Calculated properties

* Ni5GaAs2 [Immm]: r²SCAN real relative permittivity (n² − k²) at 633 nm -7.6, imaginary part of the dielectric constant at a wavelength of 633 nm 16
* CsKHg2Sb2 [P-3m1]: r²SCAN+rVV10 real relative permittivity (n² − k²) at 633 nm 13, imaginary part of the dielectric constant at a wavelength of 633 nm 8.8
* La2NiIrGe4 [Amm2]: r²SCAN real relative permittivity (n² − k²) at 633 nm -0.05, imaginary part of the dielectric constant at a wavelength of 633 nm 15
* orthorhombic dihafnium nitride [Pnnm]: r²SCAN real relative permittivity (n² − k²) at 633 nm 0.46, imaginary part of the dielectric constant at a wavelength of 633 nm 14
* monoclinic Al1 Au6 Sn1 [C2/m]: r²SCAN real relative permittivity (n² − k²) at 633 nm -16, imaginary part of the dielectric constant at a wavelength of 633 nm 19
* Ti4IrGa [C2/m]: r²SCAN real relative permittivity (n² − k²) at 633 nm 2.5, imaginary part of the dielectric constant at a wavelength of 633 nm 29
* tetragonal Hf4 Mn1 Ru3 [P4/mmm]: r²SCAN real relative permittivity (n² − k²) at 633 nm 12, imaginary part of the dielectric constant at a wavelength of 633 nm 23
* orthorhombic Al1 Sr1 Y1 [Cmcm]: r²SCAN real relative permittivity (n² − k²) at 633 nm -1.9, imaginary part of the dielectric constant at a wavelength of 633 nm 15